Simulation summary

- Mg₂HgCdS₄ (I4̄2m, tetragonal), iron at the magnesium position: r²SCAN with HSE06 band edges (remark: further charges may be stable) (+/0) level relative to the valence band maximum 1.44 eV, (+/0) level's depth below the conduction band minimum 1.15 eV
- Ba₂Sn (Pnma, orthorhombic), sodium at the barium position, Wyck. 4c, x/a = 0.15, y/b = 0.25, z/c = 0.58: r²SCAN with HSE06 band edges (0/-) level relative to the valence band maximum 0.01 eV, (0/-) level's depth below the conduction band minimum 0.36 eV